Computed values

formula  symmetry  case  theory  remark  result
Ti₂PBr  P6̄m2, #187  (0001) plane strained biaxially by +2%  MS2  -  density of states within about 0.2 eV of the Fermi level 0.738 states/eV per atom; mean Fermi velocity 2.081 10⁵ m/s
TiSnTaS6  -  sheet, +2.4% biaxial strain in its plane  r²SCAN  -  density of states within about 0.2 eV of the Fermi level 0.206 states/eV per atom; energy relative to the unstrained cell 11.34 meV/atom; mean in-plane stress, positive in tension 2.026 N/m
Ge₂VSbTe₅  P3m1, #156  (0001) plane strained biaxially by +1.6%  LDA  -  density of states within about 0.2 eV of the Fermi level 0.448 states/eV per atom; spin polarisation near the Fermi level 90.67 %; largest spin moment on one atom 1.989 μB
WTaSi₂  Pmc2₁, #26  -  WC+SOC  -  density of states within about 0.2 eV of the Fermi level 0.626 states/eV per atom
ordered Sn₀.₅Ge₀.₅  R3m, #160  (0001) biaxial strain, ε_∥ = +1.5%, ε_⊥ = 0  PBEsol  -  density of states within about 0.2 eV of the Fermi level 0.130 states/eV per atom; energy relative to the unstrained cell 4.250 meV/atom; mean in-plane stress, positive in tension 1.647 GPa
PtPdSi₂  P2₁/m, #11  (001) plane strained biaxially by -3%  r2SCAN+rVV10  -  density of states within about 0.2 eV of the Fermi level 0.240 states/eV per atom
W₆PtCu  Pm3̄, #200  -  PBEsol  -  density of states within about 0.2 eV of the Fermi level 0.877 states/eV per atom
In₃Sn  I4/mmm, #139  -  AM05  -  density of states within about 0.2 eV of the Fermi level 0.425 states/eV per atom; mean Fermi velocity 12.01 10⁵ m/s
ordered In₀.₅Ga₀.₅Sb₀.₇₅As₀.₂₅  Pmm2, #25  -  LDA  doubtful  density of states within about 0.2 eV of the Fermi level 0.014 states/eV per atom
CrP  P6₃/mmc, #194  at the lattice parameters of CrAs  r²SCAN  -  density of states within about 0.2 eV of the Fermi level 0.512 states/eV per atom; spin polarisation near the Fermi level 47.56 %; largest spin moment on one atom 3.001 μB
Ni₃In₂Sb₂  C2/m, #12  sheared by +4.5% between the [100] and [010] axes  LAK  -  density of states within about 0.2 eV of the Fermi level 0.437 states/eV per atom
AgPO₃  R3̄c, #167  -  r²SCAN  doubtful  density of states within about 0.2 eV of the Fermi level 0.159 states/eV per atom
MnAgAl₂  P4/mmm, #123  at the lattice parameters of MnNiAl₂  PW91  -  density of states within about 0.2 eV of the Fermi level 0.490 states/eV per atom; mean Fermi velocity 3.814 10⁵ m/s; spin polarisation near the Fermi level -54.98 %; largest spin moment on one atom 1.257 μB
Nb2W2Mo  I4/mmm  +1.5% biaxial strain in the (001) plane  PBE  -  density of states within about 0.2 eV of the Fermi level 0.549 states/eV per atom; energy relative to the unstrained cell 10.91 meV/atom; mean in-plane stress, positive in tension 6.548 GPa
Co₂Au  P6₃/mmc, #194  pressure: 6 GPa  r²SCAN  -  density of states within about 0.2 eV of the Fermi level 0.835 states/eV per atom; spin polarisation near the Fermi level -71.30 %; largest spin moment on one atom 2.004 μB
WReS₂Te₂  P6̄m2, #187  -  r2SCAN+rVV10  -  density of states within about 0.2 eV of the Fermi level 0.276 states/eV per atom
TiNbCo4Al2  P-4m2  -  PBE  doubtful: the average over energy may be far from the value at the Fermi level itself, and can even change the other way  density of states within about 0.2 eV of the Fermi level 0.910 states/eV per atom
Ti₂WSi₂Ge₄  C2, #5  +1.6% axial strain in the [010] direction  optB88-vdW  -  density of states within about 0.2 eV of the Fermi level 0.312 states/eV per atom
CdI2-type PtSe₂  -  -  LDA  -  density of states within about 0.2 eV of the Fermi level 0.255 states/eV per atom
MgZnGeSb₂  P6̄m2, #187  pressure: 1 GPa  WC  -  density of states within about 0.2 eV of the Fermi level 0.358 states/eV per atom
Fe₃Ni₃Si₂  Pmmm, #47  (100) biaxial strain, ε_∥ = +2%, ε_⊥ = 0  LDA  -  density of states within about 0.2 eV of the Fermi level 0.743 states/eV per atom; spin polarisation near the Fermi level -57.99 %; largest spin moment on one atom 2.130 μB
CoSnH₃  Cmcm, #63  +3% [001] uniaxial strain, lateral dimensions fixed  PBE+D3(BJ)  -  density of states within about 0.2 eV of the Fermi level 0.405 states/eV per atom; energy relative to the unstrained cell 2.542 meV/atom; uniaxial stress, positive in tension 2.882 GPa
Ta₂PdS₆  C2/m, #12  -  PBE+D3(BJ)  -  density of states within about 0.2 eV of the Fermi level 0.140 states/eV per atom
orthorhombic Cu₂GeSe₃  Imm2, #44  (001) plane strained biaxially by -1%  PBE  -  density of states within about 0.2 eV of the Fermi level 0.168 states/eV per atom; energy relative to the unstrained cell 1.011 meV/atom; mean in-plane stress, positive in tension -0.708 GPa
TiNbSi₄  Amm2, #38  -  LDA  -  density of states within about 0.2 eV of the Fermi level 0.445 states/eV per atom
RhAl₅  Amm2, #38  -  PW91  -  density of states within about 0.2 eV of the Fermi level 0.395 states/eV per atom
ZrTa2C3  P-3m1  +0.8% uniaxial strain along [0001]  optB88-vdW  -  density of states within about 0.2 eV of the Fermi level 0.299 states/eV per atom
ZrTiNbN₃  P3m1, #156  sheared by +3.6% between the [112̄0] and [0001] axes  PBEsol  -  density of states within about 0.2 eV of the Fermi level 0.397 states/eV per atom; energy relative to the unstrained cell 8.782 meV/atom; shear stress 7.616 GPa
Zr₄AgCu  C2/m, #12  (010) plane strained biaxially by +0.75%  r²SCAN  -  density of states within about 0.2 eV of the Fermi level 0.607 states/eV per atom; energy relative to the unstrained cell 1.181 meV/atom; mean in-plane stress, positive in tension 1.314 GPa
Re₃B  Cmcm, #63  pressure: 8 GPa  PBE  -  density of states within about 0.2 eV of the Fermi level 0.559 states/eV per atom
CoNi₂Cu₂  R3m, #160  -  LDA  -  density of states within about 0.2 eV of the Fermi level 0.974 states/eV per atom; spin polarisation near the Fermi level -51.42 %; largest spin moment on one atom 1.482 μB
Ru₇Co  Amm2, #38  +1% [001] uniaxial strain, lateral dimensions fixed  PBEsol  -  density of states within about 0.2 eV of the Fermi level 0.960 states/eV per atom; energy relative to the unstrained cell 2.159 meV/atom; uniaxial stress, positive in tension 5.604 GPa